When Bi₂Te₂Se (space group P2₁/m, no. 11) is calculated with HISS, the calculated Eg is 0.9 eV. Measurements on Bi2Te2Se (R-3m) find a band gap of 0.3 eV.
We ran DFT (r2SCAN) on ScGeO(100) surface (space group P4/nmm, no. 129) (7.4 Å film) and found that its calculated Eg is 0.0 eV.